Crystal; Space group; Case; Functional; Result; expt.
orthorhombic Ir2RuSrB2; Cmmm; non-spin-polarized; r²SCAN; "mass per unit volume 12.08 g/cc; cohesive energy per atom 6.26 eV/atom; DOS at EF 0.41 per eV per atom"; -
rhombohedral LuCsS2; R-3m; -; r2SCAN+rVV10; "mass per unit volume 5.66 g/cc; formation energy ΔEcp relative to the most competing phases -85 meV per atom; cohesive energy per atom 5.00 eV/atom"; -
tetragonal HgZr; P4/mmm; -; GGA-PBE; "mass per unit volume 11.28 g/cc; formation energy ΔEcp relative to the most competing phases -57 meV per atom; cohesive energy per atom 3.38 eV/atom; DOS at EF 1.07 per eV per atom"; -
rhombohedral Co2BiCsO6; R-3; -; r²SCAN; "mass per unit volume 5.55 g/cc; formation energy ΔEcp relative to the most competing phases 22 meV per atom; cohesive energy per atom 4.26 eV/atom"; -
cubic perovskite strontium chromite; Pm-3m; -; r2SCAN+U; "mass per unit volume 5.60 g/cc; formation energy ΔEcp relative to the most competing phases 46 meV per atom; DOS at EF 0.57 per eV per atom"; -
trigonal zinc chloride; P-3m1; -; r2SCAN+rVV10; "mass per unit volume 3.60 g/cc; formation energy ΔEcp relative to the most competing phases 16 meV per atom; cohesive energy per atom 2.84 eV/atom"; "ZnCl2 (phase not stated): cohesive energy 188.6 kcal/mol, or 2.726 eV per atom (experimental atomization energy per formula unit); ZnCl2 (tetragonal): density 2.907 g/cm³"
BaThIr; Cmcm; -; r2SCAN+rVV10; "mass per unit volume 9.07 g/cc; cohesive energy per atom 5.93 eV/atom; DOS at EF 0.927 per eV per atom"; -
TaOF3; Cmcm; -; r²SCAN; "mass per unit volume 6.35 g/cc; formation energy ΔEcp relative to the most competing phases -36 meV per atom; cohesive energy per atom 6.11 eV/atom"; -
monoclinic LuGdLa2O6; P21/c; -; r²SCAN; "mass per unit volume 7.71 g/cc; formation energy ΔEcp relative to the most competing phases 22 meV per atom; cohesive energy per atom 7.05 eV/atom"; -
SrThIr; Cmcm; -; r2SCAN+rVV10; "mass per unit volume 8.83 g/cc; cohesive energy per atom 5.88 eV/atom; DOS at EF 0.704 per eV per atom"; -
orthorhombic thallium cadmium chloride; Cmcm; -; r2SCAN+rVV10; "mass per unit volume 5.45 g/cc; formation energy ΔEcp relative to the most competing phases 7 meV per atom; cohesive energy per atom 2.90 eV/atom"; TlCdCl3 (phase not stated): density 5.31 g/cm³
tetragonal Ir4AcB4; I4/m; -; r²SCAN; "mass per unit volume 14.20 g/cc; formation energy ΔEcp relative to the most competing phases 79 meV per atom; cohesive energy per atom 6.84 eV/atom; DOS at EF 0.42 per eV per atom"; -
orthorhombic CuZrGe; Pnma; -; r²SCAN; "mass per unit volume 7.81 g/cc; formation energy ΔEcp relative to the most competing phases 5 meV per atom; cohesive energy per atom 5.13 eV/atom; DOS at EF 0.40 per eV per atom"; -
CuHgCl3; C2221; -; r2SCAN+rVV10; "mass per unit volume 5.05 g/cc; cohesive energy per atom 2.46 eV/atom"; -
orthorhombic AuBa2Ge; Imma; -; GGA-PBE; "mass per unit volume 6.66 g/cc; formation energy ΔEcp relative to the most competing phases 17 meV per atom; cohesive energy per atom 3.30 eV/atom; DOS at EF 0.60 per eV per atom"; -
orthorhombic PdNiGe2; Pmn21; -; r²SCAN; "mass per unit volume 8.71 g/cc; formation energy ΔEcp relative to the most competing phases 45 meV per atom; cohesive energy per atom 4.42 eV/atom; DOS at EF 0.28 per eV per atom"; -
tetragonal Ni2ErP2; I4/mmm; -; r²SCAN; "mass per unit volume 8.44 g/cc; formation energy ΔEcp relative to the most competing phases -6 meV per atom; DOS at EF 0.28 per eV per atom"; -
cubic MgC2N2; P-43m; -; r²SCAN; "mass per unit volume 1.07 g/cc; formation energy ΔEcp relative to the most competing phases 458 meV per atom; cohesive energy per atom 5.45 eV/atom"; -
PbSb2O6; P-31m; -; r²SCAN; "mass per unit volume 6.85 g/cc; formation energy ΔEcp relative to the most competing phases -82 meV per atom; cohesive energy per atom 4.32 eV/atom"; -
monoclinic WAlO4; C2/m; non-spin-polarized; r²SCAN; "mass per unit volume 7.69 g/cc; cohesive energy per atom 6.53 eV/atom"; WAlO4 (C2/m): density 7.69 g/cm³ (single crystal)
hexagonal PdScSm; P-62m; -; r²SCAN; "mass per unit volume 7.06 g/cc; formation energy ΔEcp relative to the most competing phases 35 meV per atom; DOS at EF 0.99 per eV per atom"; -
tetragonal RhLaAs; I41md; -; GGA-PBE; "mass per unit volume 7.88 g/cc; formation energy ΔEcp relative to the most competing phases -51 meV per atom; cohesive energy per atom 5.45 eV/atom; DOS at EF 0.54 per eV per atom"; -
tetragonal lithium boron nitride; P42/mnm; -; r2SCAN+rVV10; "mass per unit volume 1.80 g/cc; formation energy ΔEcp relative to the most competing phases -201 meV per atom; cohesive energy per atom 4.44 eV/atom"; Li3BN2 (α, tetragonal, P42212): density 1.747 g/cm³ (calculated from X-ray cell)
α-zirconium phosphite; P-3; -; r²SCAN; "mass per unit volume 2.89 g/cc; formation energy ΔEcp relative to the most competing phases -15 meV per atom; cohesive energy per atom 5.42 eV/atom"; -
trigonal Ga3CuCo; P3m1; -; r²SCAN; "mass per unit volume 7.89 g/cc; formation energy ΔEcp relative to the most competing phases -20 meV per atom; cohesive energy per atom 3.62 eV/atom; DOS at EF 0.25 per eV per atom"; -
tetragonal cadmium sulfate; I41/amd; -; r²SCAN; "mass per unit volume 4.77 g/cc; formation energy ΔEcp relative to the most competing phases 39 meV per atom; cohesive energy per atom 4.06 eV/atom"; CdSO4 (Pmn21): density 4.691 g/cm³ (given as specific gravity)
ThRhAs; Pnma; -; r²SCAN; "mass per unit volume 10.86 g/cc; formation energy ΔEcp relative to the most competing phases 10 meV per atom; cohesive energy per atom 6.04 eV/atom; DOS at EF 0.14 per eV per atom"; -
tetragonal OsLiP; P4/nmm; -; r2SCAN+rVV10; "mass per unit volume 8.39 g/cc; cohesive energy per atom 5.05 eV/atom; DOS at EF 0.233 per eV per atom"; -
monoclinic thorium dicarbide; -; -; r2SCAN+rVV10; "mass per unit volume 9.14 g/cc; formation energy ΔEcp relative to the most competing phases -66 meV per atom; cohesive energy per atom 7.66 eV/atom; DOS at EF 0.33 per eV per atom"; density 9 g/cm³ (monoclinic, 298 K), cohesive energy 7.35 eV per atom (monoclinic, atomization energy from thermochemical data at 298 K)
tetragonal SrSF; I4/mmm; -; r²SCAN; "mass per unit volume 3.74 g/cc; cohesive energy per atom 4.79 eV/atom"; -
orthorhombic BeZnO2; Pna21; -; r2SCAN+rVV10; "mass per unit volume 4.94 g/cc; formation energy ΔEcp relative to the most competing phases 23 meV per atom; cohesive energy per atom 5.14 eV/atom"; -
orthorhombic RuSb; Pnma; -; r²SCAN; "mass per unit volume 10.00 g/cc; formation energy ΔEcp relative to the most competing phases 65 meV per atom; cohesive energy per atom 4.57 eV/atom; DOS at EF 0.94 per eV per atom"; -